DFT results

At the HSEsol level, NbVO4 in Cmmm shows a magnetization M of 0.33 μB per atom.